Computed values

compound & symmetry & functional & remark & net magnetization [μB per atom] \\
\hline
CdTlAs & Pnma & r²SCAN & - & 0.00 \\
Sr₅As₂S₂ & Cmcm & r²SCAN & - & 0.00 \\
NiMnTe3 & P3m1 & r2SCAN+rVV10 & - & 0.02 \\
Mo₁₀O₂₇ & P2/m & r2SCAN+U & - & 0.01 \\
Ta2V6Fe4Ru12ZnGe7 & F-43m & r²SCAN & - & 0.00 \\
Li₃S₂ & R3̄ & r²SCAN & - & 0.00 \\
Cr6SbSe5 & P-62m & r2SCAN+rVV10 & - & 1.92 \\
Ti₃Nb₂Sb & C222 & r²SCAN & the magnetic order is undecided & 0.00 \\
BiRh3S6 & P2/c & r2SCAN+rVV10 & - & 0.00 \\
Au₂SnO₄ & P2/m & r2SCAN+rVV10 & - & 0.00 \\
Sn2TeS2 & R-3m & rev-vdW-DF2 & - & 0.00 \\
NiZrN2 & Cmcm & r²SCAN & - & 0.00 \\
CoGaGe₂ & Cmcm & r²SCAN & - & 0.00 \\
CuInSiSe₄ & I4̄ & r²SCAN & - & 0.00 \\
La₂AlO₄ & P6₃/mmc & r²SCAN & - & 0.00 \\
GdIn₂O₄ & R3̄m & r²SCAN & the magnetic order is undecided & 0.00 \\
BaCa4Te5 & R-3m & r2SCAN+rVV10 & - & 0.00 \\
La8Zr5Tc3O28 & R-3m & r²SCAN & - & 0.00 \\
InGaO & Pbca & r²SCAN & - & 0.00 \\
Cu₃Cr₂F₁₇ & P1̄ & r2SCAN+U+rVV10 & - & 0.00 \\
Cu2ZnAs2 & P1 & r2SCAN+rVV10 & - & 0.00 \\
ordered ScSn₀.₅Ge₀.₅ & Cmcm & r²SCAN & - & 0.00 \\
Na₆Li₂Co₅MnW₆O₂₈ & Cm & HSE06 & the magnetic order is undecided & 0.04 \\
ZnHfMoO₆ & Pnc2 & r²SCAN & - & 0.00 \\
NiAuTe & Pnma & r2SCAN+rVV10 & - & 0.00 \\
PtSnTe & Pca2₁ & r²SCAN & - & 0.00 \\
TiFe₃Co₄ & P4/mmm & r²SCAN & - & 1.89 \\
Rb₄CaCr₃Cl₁₂ & R3̄ & r2SCAN+rVV10 & - & 0.60 \\
Ba₂Sb₂O₇ & Imma & r²SCAN & - & 0.00 \\
Fe₃AsO₆ & Cm & r2SCAN+U & - & 0.00 \\
LiTcO₄ & F4̄3m & r²SCAN & - & 0.00 \\
Mn₇Fe₁₆O₃₂ & P1̄ & HSE06 & the magnetic order is undecided & 0.45 \\